Simulation summary

Q: What does HISS give for As≡O3 in place of •Si≡O3 near the {0001} 4H-SiC–SiO$_2$ interface (4.6 Å into the a-SiO$_2$ from interface 1, (0001) Si face of 4H-SiC in contact with SiO$_2$) (remark: one site in one model; not checked against measurements)?
A: The passivation reaction energy (negative if exothermic) exchanging atoms with grey As and Si (Fermi level at mid-gap of 4H-SiC) is 2.20 eV.

Task: estimate the DFT-r2SCAN result for arsenic substituting for a threefold-coordinated silicon atom bonded to three nitrogen atoms close to the interface of SiO$_2$ on Si$_3$N$_4$ (within non-crystalline Si$_3$N$_4$, 2.0 Å from interface no. 1) (remark: one site in one model; not checked against measurements).
Answer: passivation reaction energy (negative if exothermic) exchanging atoms with grey As and Si (Fermi level at mid-gap of amorphous Si3N4) 0.89 eV

Task: estimate the DFT-HSE06 result for a Si dangling bond (backed by three Si, a model of the Pb1 centre) with As in place of the Si near the interface of SiO2 on Si(001) (0.7 Å into the Si from interface 2) (remark: one site in one model; not checked against measurements).
Answer: passivation reaction energy (negative if exothermic) exchanging atoms with grey As and Si (Fermi level at mid-gap of Si) -1.45 eV

Q: What does DFT-r2SCAN give for a Si dangling bond (backed by three Si) with As in place of the Si near the interface of SiO2 on Si0.75Ge0.25(001) strained to Si (0.8 Å from interface 2 on the Si$_{0.75}$Ge$_{0.25}$ side) (remark: one site in one model; not checked against measurements)?
A: The passivation reaction energy (negative if exothermic) exchanging atoms with grey As and Si (Fermi level at mid-gap of Si0.75Ge0.25) is -1.34 eV.